Computed values

RuCo3CuAl3 in P4mm, no. 99 was studied in DFT (r2SCAN), where its cell parameter a equals 3.003 Å and its cell length c equals 10.93 Å.